Computed values

Within rev-vdW-DF2, the reaction Rh(Me-amd)(CO)* → Rh(CO)* + Me-amd* on Al/Rh-terminated RhAl(110) (Me-amd: N,N'-dimethylacetamidinate) is found to have a Rh-N bond length in the transition state (breaking bond) of 2.98 Å, a magnitude of the TS imaginary frequency with the slab atoms held fixed of 61 cm^-1, a net atomic Bader charges summed over the adsorbate in the transition state of -1.59 e and a ΔZPE‡ (forward) of -0.04 eV.